Computed values

PBEsol on r2SCAN+rVV10 geometries predicts that (001)-oriented polar orthorhombic ZrO<sub>2</sub> (space group Pca2_1) between short-circuited (111)-oriented silver electrodes (thickness 8 cation planes, fcc-Ag strained in plane to the ferroelectric, atomically sharp interfaces, monodomain, polarization with respect to the cubic fluorite phase) (remark: not checked against measurements; the electrode is strained by up to 5.3%) has an out-of-plane electric field in the film (negative if it opposes the polarization) of -0.3 MV/cm. TASK on r2SCAN+rVV10 geometries predicts that (111)-oriented polar orthorhombic ZrO<sub>2</sub> (space group Pca2_1) between short-circuited (0001)-oriented ruthenium electrodes (6 cation planes thick, hcp Ru strained to fit the film, abrupt single-domain model, polarization counted from cubic fluorite, with 1/2 H added for each outermost cation at its top interface, polarized away from the top interface) (remark: not checked against measurements) has an out-of-plane electric field in the film (negative if it opposes the polarization) of 0.7 MV/cm. TASK on r2SCAN+rVV10 geometries predicts that (001)-oriented polar orthorhombic Hf<sub>0.5</sub>Zr<sub>0.5</sub>O<sub>2</sub> (space group Pca2_1) between short-circuited (110)-oriented tungsten electrodes (8 cation layers, ordered cation arrangement, mismatch taken up by straining the bcc W, abrupt interfaces, no domain walls, P = 0 taken at cubic fluorite) (remark: not checked against measurements) has an out-of-plane electric field in the film (negative if it opposes the polarization) of 2.9 MV/cm. r2SCAN+rVV10 gives (001)-oriented polar orthorhombic Hf<sub>0.5</sub>Zr<sub>0.5</sub>O<sub>2</sub> (space group Pca2_1) between short-circuited (110)-oriented molybdenum electrodes (8 cation planes thick, ordered alloy, bcc Mo strained to fit the film, abrupt single-domain model, polarization counted from cubic fluorite, with 1/2 O removed and 1/2 F added for each outermost cation at its top interface, polarized away from the top interface) (remark: not checked against measurements) an out-of-plane electric field in the film (negative if it opposes the polarization) of 0.1 MV/cm. LDA on r2SCAN+rVV10 geometries gives a ferroelectric o-phase (Pca21) HfO<sub>2</sub> (001) layer between two grounded N-terminated TiN (111) contacts (8 cation layers, rock-salt TiN strained to match the film, abrupt interfaces, single domain, polarization referenced to cubic fluorite) (remark: not checked against measurements; an electrode reconstructed) an out-of-plane electric field in the film (negative if it opposes the polarization) of 10.2 MV/cm. PBEsol on r2SCAN+rVV10 geometries gives a polar orthorhombic HfO<sub>2</sub>(001) thin film (space group Pca2_1) with silicon-terminated WSi<sub>2</sub>(001) top and bottom electrodes shorted together (8 cation planes thick, tetragonal WSi2 strained to fit the film, abrupt single-domain model, polarization counted from cubic fluorite) (remark: not checked against measurements) an out-of-plane electric field in the film (negative if it opposes the polarization) of 5.3 MV/cm. RPBE on r2SCAN+rVV10 geometries predicts that wurtzite Ga<sub>0.67</sub>Sc<sub>0.33</sub>N(0001) sandwiched between short-circuited B-terminated ZrB<sub>2</sub>(0001) electrodes (thickness 8 cation layers, zigzag-chain ordering of the minority cation, ZrB<sub>2</sub> in the AlB<sub>2</sub> structure strained to the film's in-plane lattice, single domain, abrupt interfaces) (remark: not checked against measurements) has an out-of-plane electric field in the film (negative if it opposes the polarization) of 5.0 MV/cm. LDA on r2SCAN+rVV10 geometries gives the TiN/Al<sub>0.67</sub>Sc<sub>0.33</sub>N/TiN stack in short circuit ((0001)-oriented wurtzite film, Ti-terminated (111) electrodes) (8 cation planes thick, ordered alloy with zigzag chains of the rarer cation, rock-salt TiN strained to fit the film, abrupt single-domain model, with 1/3 H added for each outermost cation at its top interface, polarized away from the top interface) (remark: not checked against measurements; the electrode is strained by up to 5.6%) an out-of-plane electric field in the film (negative if it opposes the polarization) of 5.2 MV/cm. RPBE on r2SCAN+rVV10 geometries gives a ferroelectric o-phase (Pca21) ZrO<sub>2</sub> (001) layer between two grounded V-terminated VN (111) contacts (8 cation layers, rock-salt VN strained to match the film, abrupt interfaces, single domain, polarization referenced to cubic fluorite) (remark: not checked against measurements; the electrode is strained by up to 5.0%) an out-of-plane electric field in the film (negative if it opposes the polarization) of 2.2 MV/cm. PBEsol in Quantum ESPRESSO on r2SCAN+rVV10 geometries predicts that wurtzite GaN(0001) sandwiched between short-circuited W-terminated WN(0001) electrodes (8 cation planes thick, NiAs-type WN strained to fit the film, single domain) (remark: not checked against measurements; an interface reacted; carriers spilled into the film in r2SCAN+rVV10, so barriers and fields reflect a pinned band edge, not the interface) has an out-of-plane electric field in the film (negative if it opposes the polarization) of 2.9 MV/cm. PBEsol on r2SCAN+rVV10 geometries gives the HfN/Al<sub>0.75</sub>Y<sub>0.25</sub>N/HfN stack in short circuit ((0001)-oriented wurtzite film, N-terminated (111) electrodes) (8-cation-plane alloy slab with ordered zigzag chains of the minor cation, HfN in the NaCl structure epitaxially strained to the slab, atomically abrupt contacts, no domain walls) (remark: not checked against measurements; an electrode reconstructed) an out-of-plane electric field in the film (negative if it opposes the polarization) of -4.0 MV/cm. RPBE on r2SCAN+rVV10 geometries predicts that a shorted capacitor of polar (Pca21) Hf0.5Zr0.5O2 (001) between O-ended IrO2(100) electrodes (8 cation planes thick, ordered alloy, rutile IrO2 strained to fit the film, abrupt single-domain model, polarization counted from cubic fluorite, with 1/2 O added for each outermost cation at its top interface, polarized toward the top interface) (remark: not checked against measurements; an electrode reconstructed) has an out-of-plane electric field in the film (negative if it opposes the polarization) of 3.9 MV/cm.